DFT results

## Cd1 S2 Sn1 in P4mm
revTPSS results
remark: doubtful
density of states within about 0.2 eV of the Fermi energy: 0.112 states/eV per atom

## C1 N3 Zr4 in Cmmm, uniaxial [001] strain of +2%, laterally clamped
LDA results
density of states within about 0.2 eV of the Fermi energy: 0.280 states/eV per atom
strain energy: 6.995 meV atom⁻¹
uniaxial stress σ (positive in tension): 9.438 GPa

## Al1 Cl2 Pd3 Zr2 in I-4m2
LDA results
density of states within about 0.2 eV of the Fermi energy: 0.553 states/eV per atom

## Al1 Sn1 Ti2 in P6_3/mmc
PBEsol results
density of states within about 0.2 eV of the Fermi energy: 0.880 states/eV per atom

## WPtS2Se2 in C2/m, at 3 GPa
r2SCAN+rVV10 results
density of states within about 0.2 eV of the Fermi energy: 0.425 states/eV per atom

## white tin (Sn)
revTPSS results
density of states within about 0.2 eV of the Fermi energy: 0.479 states/eV per atom
mean magnitude of the group velocity on the Fermi surface: 12.78 10⁵ m/s

## Al3 As2 Ga1 N2 in Fmm2
r2SCAN+rVV10 results
density of states within about 0.2 eV of the Fermi energy: 0.122 states/eV per atom

## NbMoN2 in P-3m1, -3% uniaxial strain along [0001], other dimensions held
PBE results
density of states within about 0.2 eV of the Fermi energy: 0.371 states/eV per atom

## Al2SeTe2 in R-3m
LDA (VWN) results
density of states within about 0.2 eV of the Fermi energy: 0.293 states/eV per atom

## Ag1 Na1 O1 in P4/mmm, external pressure of 2.5 GPa
PBEsol results
remark: doubtful
density of states within about 0.2 eV of the Fermi energy: 0.072 states/eV per atom

## WCoSi4 in P4/mmm
PBEsol results
density of states within about 0.2 eV of the Fermi energy: 0.292 states/eV per atom

## Co3 Fe1 Mn1 Pd3 in P4mm, +0.8% (001) biaxial strain
RPBE results
density of states within about 0.2 eV of the Fermi energy: 0.932 states/eV per atom
spin polarization near E_F: -65.16 %
highest spin moment of any atom: 3.752 μB

## Gd1 Ir3 in Pm-3m
PBEsol+U results
density of states within about 0.2 eV of the Fermi energy: 1.020 states/eV per atom
mean magnitude of the group velocity on the Fermi surface: 4.302 10⁵ m/s
spin polarization near E_F: 7.21 %
highest spin moment of any atom: 6.997 μB

## Nb1 P4 Ta3 in Pmmm
PBE results
density of states within about 0.2 eV of the Fermi energy: 0.653 states/eV per atom

## Al1 C2 In1 Ti4 in P-6m2
PBE+SOC results
density of states within about 0.2 eV of the Fermi energy: 0.317 states/eV per atom

## C5 Hf3 Zr2 in R-3m
SCAN results
density of states within about 0.2 eV of the Fermi energy: 0.128 states/eV per atom